optB88-vdW predicts that pilsenite (Bi$_4$Te$_3$) has a density of 8.14 g/cm^3 and a ΔE vs. competing phases of -9 meV/atom. In experiments on it, the density is 8.45 g/cm³ (pilsenite).

r²SCAN+rVV10 predicts that Ca$_4$NH$_5$ in Immm, No. 71 has a net magnetization of 0.0 μB per atom.